Computed values

At the r²SCAN+rVV10 level, the reaction [C8H17S]* + Mo(CO)6 → [C8H17S]Mo(CO)5* + CO at a full inhibitor layer of 1-octanethiol (bound by OctSH + OH* → C8H17S* + H2O; 4.5 per nm²) on amorphous Al2O3 with 7.2 OH per nm² (1.11 nm² cell) (remark: an unconfirmed saddle; one patch of a glass that a learned potential made; the slab has a lower form) shows a transition-state Mo–S distance (reacting atoms) of 3.18 Å and a transition-state Mo–C distance (reacting atoms) of 2.70 Å. According to ωB97M-V/SMD//B3LYP-D4, the aqueous cleavage of the Si-O bond of Si(C3H7)(OH)2-OSiH3 (a cluster model of a low-k film or a silane's monolayer) by water (3 additional explicit water molecules, pure water, associative mechanism) (remark: this method missed its lab check; the change with temperature is unreliable) has an effective activation Gibbs energy at 80 °C (maximum rise above the lowest preceding minimum, reactants included) of 125.9 kJ mol⁻¹, a base-10 logarithm of the per-bond Eyring rate (s⁻¹) in neat water at 80 °C of -5.7, an effective activation Gibbs energy at 160 °C (maximum rise above the lowest preceding minimum, reactants included) of 142.3 kJ mol⁻¹ and a base-10 logarithm of the per-bond Eyring rate (s⁻¹) in neat water at 160 °C of -4.2. According to transition-state theory on rev-vdW-DF2//r²SCAN+rVV10, the reaction O-H* + HfCp2Cl2 → O-Hf(C5H5)Cl2* + CpH (HfCp2Cl2 = dichlorobis(cyclopentadienyl)hafnium) on β-Si3N4(0001) with 6.0 × 10¹⁴ cm⁻² OH and 6.0 × 10¹⁴ cm⁻² NH (surface cell area 1.50 nm², p = 10 Pa) (remark: this method missed its lab check on sticking probabilities; the slab has a lower form; with estimated vibrations) has a lg(r_net / s⁻¹) per site, competing pathways excluded, T = 150 °C of -12.6, a lg(r_net / s⁻¹) per site, competing pathways excluded, T = 250 °C of -10.4, a lg(r_net / s⁻¹) per site, competing pathways excluded, T = 350 °C of -8.9 and a lg(r_net / s⁻¹) per site, competing pathways excluded, T = 450 °C of -7.7. At the PBEsol level, Cu(100) with Al in a quarter of its top layer (remark: the added element's arrangement is assumed) shows a vacuum work function of 4.6 eV. At the DD-PBE0 + transition-state theory with r²SCAN prefactors level, (H2)_i in a-InZnO (In:Zn = 2:1) (void-adjacent site average) (remark: a learned potential made the glass; not checked against measurements; only 4 of 8 sites gave a value) shows a log10 of the lowest-barrier hop rate per second, H2 → H on metal + hydroxyl, charge 0, 100 °C of 5.6, a log10 of the lowest-barrier hop rate per second, H2 → H on metal + hydroxyl, charge 0, 250 °C of 7.4 and a log10 of the lowest-barrier hop rate per second, H2 → H on metal + hydroxyl, charge 0, 400 °C of 8.4. At the HSE06 level, an interface-adjacent As vacancy in the Al2O3/In0.5Ga0.5As(001) heterostructure with a cation-terminated In0.5Ga0.5As surface (1.9 Å in from the Al2O3-covered, cation-terminated bottom (001) surface of In0.5Ga0.5As, interface 2, site coordinated to 2 Ga and 2 In) (remark: one site in one model; one charge is only metastable; the defect moves or rebonds away from this site; includes a wider rearrangement of the stack; this method missed its lab check; includes rebonding) shows an offset ΔQ of the potential energy minima in the configuration coordinate diagram, -1/-3 of 36.4 amu^½ Å. According to r²SCAN on r²SCAN+rVV10 geometries, one H2 molecule in non-crystalline Ga2O3 (remark: not checked against measurements; a learned potential made the glass; for the intact gas, which may also react with the glass; in some cells a lower site may be missing) has an energy barrier for diffusion along the easiest path through the glass (highest point minus lowest-energy site, median of 5 supercells) of 1.81 eV. At the rev-vdW-DF2//r²SCAN+rVV10 level, the reaction Ru(tmm)(CO)3 → Ru(tmm)(CO)2* + CO* (Ru(tmm)(CO)3 = tricarbonyl(trimethylenemethane)ruthenium) at a full inhibitor layer of 1-hexyne (bound by BuCCH → C6H9* + ½ H2; 5.6 per nm²) on clean (100) surface of TiN (supercell area of 1.78 nm²) (remark: not checked against measurements; a higher saddle may lie on the way; a spectator ligand has slipped on or left its metal; an unconfirmed saddle; the inhibitors move aside, over an unknown barrier) shows a transition-state energy relative to the separated reactants of 2.56 eV and an ETS(inhibited) − ETS(uninhibited), each at its best site of 2.85 eV. At the rev-vdW-DF2 level, the reaction SiClF3* → SiClF2* + F* on Si-terminated NiSi2(111) (remark: not checked against measurements) shows a ΔE_rxn (species adsorbed separately) of -0.64 eV. At the optB88-vdW//rev-vdW-DF2 level, the decomposition of adsorbed SiH3N(C(CH3)(NCH(CH3)2))(CH(CH3)2) to adsorbed SiH2N(C(CH3)(NCH(CH3)2))(CH(CH3)2) and an adsorbed hydrogen atom on the Ni/Si-terminated (111) surface of NiSi (remark: not checked against measurements) shows a ΔE_rxn (species adsorbed separately) of -1.36 eV. According to B2GP-PLYP-D3(BJ)//ωB97X-D3(BJ), the gas-phase dissociative ionization e⁻ + TaF5(AsH3) → TaF4(AsH3)⁺ + F + 2 e⁻ (remark: not checked against measurements) has a thermochemical reaction threshold ΔE(0 K) of 12.79 eV. At the rev-vdW-DF2 level, CH3N(CH)NH2/Ru(0001) shows a q_ads (Bader) of -0.31 e, a ΔWF on adsorption, 1.02 nm² per adsorbate of -1.30 eV and a highest harmonic wavenumber of the adsorbate of 3358 cm⁻¹. According to r²SCAN+rVV10, a Mo atom (in Cl2MoO; bonded to O and 2 Cl, and to 2 Co of the surface) of the adsorbed product of the step MoO2Cl2 → MoOCl2* + O* on clean Co(0001) surface (θ = 1.19 nm⁻²) (remark: the product may have lower forms) has a d(Mo–O) of 1.80 Å, a shortest Mo–Cl bond of 2.27 Å, a max. Mo-Cl bond distance of 2.35 Å, a d_min(Mo_ads–Co_surf) of 2.21 Å, a length of the longest bond from molybdenum to surface cobalt of 2.73 Å and a height h above the top non-H atom of the adsorbate-free slab of 2.0 Å. According to PBE0-D3(BJ), the gas-phase reaction SiH4 → SiH2 + H2 has a reaction enthalpy ΔHr at T = 298 K of 251.0 kJ mol⁻¹ and a reaction entropy at 298 K and 1 bar of 133 J/(mol K). According to rev-vdW-DF2//r²SCAN+rVV10, the reaction [C5H7O2]* + Hf(NEtMe)4 → NEtMe* + [C5H7O2]Hf(NEtMe)3* (Hf(NEtMe)4 = tetrakis(ethylmethylamido)hafnium) at a full inhibitor layer of acetylacetone (enol) (bound by Hacac + OH* → C5H7O2* + H2O; 3.3 per nm²), less one molecule per cell, on amorphous HfO2 with 6.7 OH per 100 Å² of surface (supercell area of 1.19 nm²) (remark: not checked against measurements; from a constrained structure, not a true saddle; one patch of a glass that a learned potential made) has a transition-state energy relative to the separated reactants of 1.64 eV. At the harmonic transition-state theory on rev-vdW-DF2 level, the surface dissociation step CH3C(CH2)CH2* + * → CH3C(CH)CH2* + H* on Al/Ni-terminated NiAl(110) (remark: this method missed its lab check on barriers) shows a log10(kf/s⁻¹) at 200 °C of 5.4, a log10(kf/s⁻¹) at 300 °C of 6.6, a log10(kf/s⁻¹) at 400 °C of 7.4 and a common logarithm of the rate constant of the back reaction in s⁻¹ per site, at 300 °C and unit coverages of 6.9. At the PBEsol level, Pca21-phase HfO2 doped with 6.25% Al and 3.12% Ce (cation-site basis) and containing 1.56% compensating O vacancies (O-site basis) (stress-free, single Hf29Al2CeO63 special quasirandom structure, collective polarization reversal through the nonpolar tetragonal intermediate) (remark: the same calculation in r2SCAN+rVV10 missed its lab check; the tetragonal structure is distorted; real films switch at far lower fields) shows an intrinsic coercive field from the maximum slope of the switching path, forward of 12.9 MV/cm and a homogeneous-switching coercive field from the path's steepest slope, backward of 10.8 MV/cm. At the HSE06 level, an O vacancy with 2 N in place of 2 O beside it near the interface of amorphous HfO2 on amorphous In2O3 (0.6 Å into the amorphous In2O3 from interface 1) (remark: one site in one model) shows a net spin magnetic moment in charge state +4 of 0.00 μB. According to r²SCAN+rVV10, OH adsorbed on bare Cu2O(111) (coverage 0.81 per nm², intact) (remark: the gap nearly closes, so it's sensitive to the cell and method; distant slab atoms move, so it may depend on the cell's size; the surface is metastable, as it has a lower form) has a d_min(O_ads-Cu_surf) of 1.83 Å and a maximum adsorption-induced O–H bond length change of -0.008 Å. At the PBEsol ΔSCF on HSE06 geometries level, a Ga atom (bonded to 3 N at 1.87 to 1.89 Å; 0.0 Å from the defect's centre; 1.1 Å into the GaN from the interface at the Ga face (0001) of GaN) at a Ga dangling bond (backed by three N) (charge +1; 1.1 Å into the GaN from the interface at the Ga face (0001) of GaN) in a stack of SiO2 on the polar faces of GaN (remark: atoms' shifts narrowly missed their lab check; one small model of the interface) shows a ΔBE(Ga 2p) vs. the interior average of defect-free GaN of 1.26 eV, an initial-state term of the Ga 2p XPS chemical shift, measured from the mean peak position within the GaN layer of the defect-free model of 1.25 eV and a final-state contribution to the Ga 2p binding-energy shift relative to the mean line inside defect-free GaN of 0.01 eV. At the r²SCAN-D4//ωB97X-D3(BJ) level, dissociative electron attachment to gas-phase Ge(OH) giving OH⁻ and Ge (remark: not checked against measurements; an atom's spin-orbit lowering may be too small) shows a thermochemical reaction threshold ΔE(0 K) of 2.61 eV. According to HISS, a peroxide defect formed by hole self-trapping (charge state +2) in low-density a-InGaZnO4 (5.53 g/cm³) (on atoms within a few Å of an O site at the top of the valence band, originally bonded to Ga at 1.95 Å, Zn at 1.97 Å, Zn at 2.04 Å, Zn at 2.08 Å, Fermi level at the conduction band minimum, against the perfect film) (remark: a learned potential made the glass; not checked against measurements, and a related check on crystals missed; one site in one model) has a formation energy at charge +2 of 3.90 eV. At the RPBE ΔSCF on r²SCAN+rVV10 geometries level, a Si atom (in C4H12NSi; bonded to 2 H and N, and to Co of the surface) of reacted SiH3(NEt2) (split into C4H12NSi (on Co and Si) and H (on Co and Si)) on bare CoSi2(111), ending in a Si-Co-Si trilayer (coverage 0.91 per nm²) (remark: not checked against measurements; other products may be lower) shows a core-level Si 2p3/2 binding-energy shift (relative to Si bonded to 3 H and N in gaseous SiH3(NEt2), after adding the adsorbate-free surface's work function) of -1.25 eV. At the PBEsol level, the band of the rock of CH3 bonded to Si (mixed with the antisymmetric Si-C stretch of CH3 bonded to Si; the 3rd highest in wavenumber of 3 such; 3 modes per cell) at the reacting site after the step Si-H* + SiMe3Cl → Si-SiMe3* + HCl on dimerized Si(100) slab (2×1 reconstruction, one terminal H per dimer atom) (simulation cell of 1.2 nm²) (remark: the product may have lower forms) shows a mean harmonic wavenumber weighted by IR intensity of 668 cm⁻¹.